Simulation summary

Calculations on orthorhombic CuBiPCl (space group Pmn2₁, No. 31) with PW91 yield a lowest optical phonon at the zone centre (negative if imaginary) of 37.47 cm⁻¹.
With GGA-PBEsol, we obtain for W2CoAl5 (space group P4/mmm) a volume of 14.3 Å³/atom.